{"compound": "Hg5ZnSTe5", "space_group": "P3m1", "method": "PBEsol", "formation enthalpy [eV atom⁻¹]": -0.2}